First-principles data

| Crystal | Case | Functional | Remark | Result |
|---|---|---|---|---|
| a-SiO2 (4.1 OH/nm²) | N atom (in C12H34N4Zr; bonded to 2 C and Zr; one of 2 alike) of reacted Zr(NEtMe)4 (turned into C12H34N4Zr (with H2 from the slab, on O)), areal coverage of 0.69 per square nanometer | PBEsol ΔSCF on r2SCAN+rVV10 geometries | its lab check passed, but had no case like this; one small patch, and a learned potential made the glass; the surface is metastable, as it has a lower form; other products may be lower | N 1s XPS binding energy referred to the vacuum level of the surface before adsorption and calibrated to a single measured peak 403.94 eV |
| Si vacancy near the interface of SiO2 on the polar faces of 4H-SiC (model 4) | SiO2 on carbon-face (000-1) 4H-SiC, site in the SiC 3.8 Å away from interface 2, with 4 nearest-neighbour C | HSE06 | one site in one model; one charge is only metastable; this method missed its lab check | (-3/-4) charge transition level above the VBM of 4H-SiC 3.26 eV; thermodynamic charge-transition level ε(-3/-4) below the conduction-band minimum of 4H-SiC -0.13 eV; (-3/-4) charge transition level above the VBM of amorphous SiO2 5.78 eV; depth of the (-3/-4) defect level below the conduction band edge of amorphous SiO2 1.69 eV |
| Si(100)-(2×1), with one H on each dimer atom | reaction Si-H* + HfCl4 → Si-Cl* + HfHCl3 at a full inhibitor layer of butylphosphonic acid (bound by BuPO3H2 + H* → PC4H10O3* + H2; 5.1 per nm²), less one molecule per cell,, 1.18 nm² cell, gas at 10 Pa | transition-state theory on r2SCAN+rVV10 | not checked against measurements; with estimated vibrations | log10 of the prefactor of the reaction from the adsorbed state in s⁻¹ at 250 °C 13.1; log10 of the rate constant from the adsorbed state in s⁻¹ at 250 °C -3.9 |
| gas-phase BF(OH2) fragmenting into B(OH2) and atomic fluorine | - | r2SCAN-D4//ωB97X-D3(BJ) | not checked against measurements; the neutral has a lower form | bond cleavage energy at 0 K 7.42 eV |
| otherwise unpassivated Si(001)-(2×1) | reaction SiH2Cl* → SiH2* + Cl* (decomposition of an adsorbed fragment; the group's Cl moves to a surface Si atom that is three or more bonds from its site, and its Si atom bonds to a surface Si atom that is two bonds from its site) at the two atoms of one dimer (Ge-SiH2Cl and Ge-Cl), surface supercell of 2.36 nm² | r2SCAN+rVV10 | this method missed its lab check on barriers; a state with two lone dangling bonds may have a lower, spin-polarized form | E_act 0.62 eV; reverse barrier height Eb,rev 1.33 eV |
| ruthenium–osmium neutral-atom pair in isolation | lowest-lying state found, measured from the free-atom dissociation limit | scalar-relativistic MP2 | not checked against measurements; less sure, as one determinant describes the pair poorly | potential energy of interaction with the atoms 0.4 Å apart 7588.4 eV |
| Mg-doped monoclinic Hf0.5Zr0.5O2 (P21/c) with Mg on 6.25% of cation sites and charge-compensating vacancies on 3.12% of O sites | zero external stress, random alloy modelled by one Hf15Zr15Mg2O62 SQS | PBEsol | not checked against measurements | ΔE relative to the polar Pca2_1 phase -54.8 meV per formula unit |
| gas-phase dissociation CF3C≡CF → CF3 + C2F | parent molecule: tetrafluoropropyne | CCSD(T)//ωB97X-D3(BJ) | not checked against measurements | bond cleavage energy at 0 K 5.41 eV |
| a free-standing (100) film of 6 cation layers cut from antipolar orthorhombic (Pbca) HfO2 | indexed on a 10.0 × 5.2 × 5.0 Å cell, with 2 × (O replaced by 2 F) on each face per 26 Å² cell | HSE06 on r2SCAN+rVV10 geometries | this method missed its lab check; the k-mesh can miss a band edge | IP (bulk VBM, average of both sides) 8.68 eV |
| the gas-phase dissociative electron attachment e⁻ + SiOCl2 → SiCl2⁻ + O | - | ωB97M-V//ωB97X-D3(BJ) | not checked against measurements | thermodynamic threshold (T = 0 K) 4.27 eV |
| tetragonal (P42/nmc) Hf0.5Zr0.5O2 with Al on 3.12% of the cation sites, Y on 3.12% of the cation sites and compensating vacancies on 1.56% of the O sites | stress-free, one quasi-random Hf15Zr15AlYO63 cell | r2SCAN | the same calculation in r2SCAN+rVV10 missed its lab check | ΔE relative to the polar Pca2_1 phase 16.6 meV per formula unit |
| dissociative electron ionisation of an isolated MoCl4 molecule giving neutral MoCl3, Cl⁺ and 2 outgoing electrons | - | CCSD(T)//ωB97X-D3(BJ) | not checked against measurements | thermodynamic threshold (T = 0 K) 16.24 eV |
| gas-phase dissociation Hf(MeCp)2Me(OMe)⁻ → Hf(MeCp)2Me⁻ + OCH3 | - | ωB97M-V//ωB97X-D3(BJ) | not checked against measurements; more diffuse functions might bind the anion more; the ion is at best metastable | reaction energy for dissociation at 0 K 4.13 eV |
| the reaction CH3CH(CH3)OH* → CH3CH(CH3)O* + H* on Cu(111) | - | harmonic transition-state theory on optB88-vdW//rev-vdW-DF2 | the same calculation in rev-vdW-DF2 missed its lab check on barriers | log₁₀ of the forward rate constant kf (s⁻¹) at 200 °C 2.7; log₁₀ of the forward rate constant kf (s⁻¹) at 300 °C 4.5; log₁₀ of the forward rate constant kf (s⁻¹) at 400 °C 5.7; log10 of the backward rate constant in site⁻¹ s⁻¹ at 300 °C and unit coverages 3.4; log10 of the reaction probability per incident gas molecule at 300 °C -6.6 |
| Ru thermal ALD on Ru(0001) with Ru(cymene)(chd) as precursor and H2 as co-reactant | doses: 10 Pa for 2 s then 100 Pa for 10 s, with 5 s purges, chd: 1,3-cyclohexadiene, cymene: p-cymene | a mean-field microkinetic model on r2SCAN+rVV10//rev-vdW-DF2 (worse than guessing on published processes) | this model missed its lab check; the model has no sink for the precursor's carbon, so any that stays limits growth; self-limited growth, with solid C favoured | net Ru gain per ALD cycle at a substrate temperature of 400 °C 0.78 atoms/nm² |
| Σ9 (552)/(-1-12)[1-10] asymmetric tilt grain boundary in CsCl-type RuAl | - | r2SCAN | - | minimum Al-Al distance 2.49 angstrom; minimum Al-Ru distance 2.31 angstrom; minimum Ru-Ru distance 2.48 angstrom |